Calculated properties

compound; system; theory; remark; ν̃_harm [cm^-1]; harmonic wavenumber with deuterium substituted for hydrogen [cm^-1]
hydroxylated α-cristobalite SiO2(101) (single silanols, 4.9 OH/nm²); band of the O-H stretch of hydrogen-bonded OH bonded to Si (one mode per cell) at the reacting site after the step O-SiMe3* + MoO2Cl2 → O-MoO2Cl* + SiMe3Cl (earlier: SiMe3(NMe2) binds at O-H and loses NMe2 as HNMe2), 1.6 nm² per periodic cell; r2SCAN+rVV10; "such values missed their lab check in r2SCAN+rVV10; the product may have lower forms"; 3563; 2597